Q: What does DFT (r2SCAN) give for one P atom captured by the Al monovacancy in cobalt monoaluminide (CoAl) in Pm-3m (P coordination: 8 Co + 6 Al) (remark: not checked against measurements; run without spin, though r2SCAN would give the crystal moments; the small cell strains the interstitial, raising its energy)?
A: The E_b of interstitial P to the vacancy (no ZPE, E_b > 0 for attraction) is 8.46 eV and the vacancy trapping energy of interstitial phosphorus with zero-point correction (positive when trapping is favorable) is 8.50 eV.

Q: What does r²SCAN+rVV10 on rescaled r²SCAN geometries give for one P atom captured by the Mo monovacancy in molybdenum mononitride (MoN) in Pnma (P adjacent to 3 N) (remark: not checked against measurements; the small cell strains the interstitial, raising its energy)?
A: The E_b of interstitial P to the vacancy (no ZPE, E_b > 0 for attraction) is 2.12 eV and the vacancy trap binding energy for the phosphorus interstitial (attraction positive, r2SCAN ZPVE included) is 2.14 eV.

Task: estimate the r²SCAN+rVV10 on rescaled r²SCAN geometries result for one P atom captured by the Si monovacancy in cobalt disilicide (CoSi2) in Fm-3m (P coordination: 4 Co + 6 Si) (remark: not checked against measurements).
Answer: E_b of interstitial P to the vacancy (no ZPE, E_b > 0 for attraction) 3.58 eV and vacancy trap binding energy for the phosphorus interstitial (attraction positive, r2SCAN ZPVE included) 3.58 eV